- LiSb3O8 [C2/c]: r²SCAN shear modulus 81 GPa, Young's modulus 204 GPa
- Sc3Se [Pnma]: r²SCAN shear modulus 43 GPa, Young's modulus 106 GPa
- TaSn [P213]: r²SCAN shear modulus 47 GPa, Young's modulus 129 GPa
- Cu4SiP8 [I4_1/a]: r2SCAN+rVV10 shear modulus 62 GPa, Young's modulus 154 GPa
- Li2MgPb [Fm-3m]: r2SCAN+rVV10 shear modulus 22 GPa, Young's modulus 55 GPa
- Li3Mn3Ti2O10 [C2/m]: r2SCAN+U shear modulus 53 GPa, Young's modulus 132 GPa
- MoSBr [F-43m]: r2SCAN+rVV10 shear modulus 39 GPa, Young's modulus 98 GPa
- BaCu2Ge [Pmmn]: r²SCAN shear modulus 23 GPa, Young's modulus 60 GPa
- Rh5Ga6 [Immm]: r²SCAN shear modulus 74 GPa, Young's modulus 196 GPa
- La2AlTe [Cmcm]: r2SCAN+rVV10 shear modulus 30 GPa, Young's modulus 76 GPa
- Tb6FeBi2 [P-62m]: r²SCAN shear modulus 30 GPa, Young's modulus 77 GPa
- YZr4N6 [Cmcm]: PBEsol shear modulus 127 GPa, Young's modulus 319 GPa
- Ni2Pd [I4/mmm]: r²SCAN shear modulus 81 GPa, Young's modulus 215 GPa
- AgIn5Se8 [P-42m]: r2SCAN+rVV10 shear modulus 15 GPa, Young's modulus 40 GPa
- ZrNiCd [P-62m]: r²SCAN shear modulus 40 GPa, Young's modulus 108 GPa
- Co3Pt [Pm-3m]: r²SCAN shear modulus 101 GPa, Young's modulus 260 GPa